First-principles data

crystal; case; method; remark; result
amorphous HfO2 with 6.7 OH groups/nm²; "surface Hf atom (bonded to 6 O, and to N of the adsorbate; 3.2 Å below the adsorbate-free surface's top heavy atom) beside intact adsorbed NEt3, coverage 0.84 per nm²"; HSE06 ΔSCF on r2SCAN+rVV10 geometries; "its lab check passed, but had no case like this; one small patch, and a learned potential made the glass; less sure for a transition metal in a compound"; Hf 4f7/2 BE shift from the substrate signal 0.30 eV
amorphous SiO2 with 4.1 OH groups/nm²; "Hf atom (in C3H9HfNO; bonded to O and N, and to 2 O of the surface) of the adsorbed product of the step (O)2Hf(NEtMe)2* + H2O → (O)2Hf(NEtMe)(OH)* + HNEtMe (earlier: Hf(NEtMe)4 binds at O-H and loses NEtMe as HNEtMe, then the grafted group loses NEtMe as HNEtMe to another O-H), coverage 0.69 per nm²"; PBEsol ΔSCF on r2SCAN+rVV10 geometries; "not checked against measurements; one small patch, and a learned potential made the glass; the surface is metastable, as it has a lower form; the product may have lower forms; less sure for a transition metal in a compound"; Hf 4f7/2 core-level shift with respect to Hf bound to 4 N in gas-phase TEMAH 1.91 eV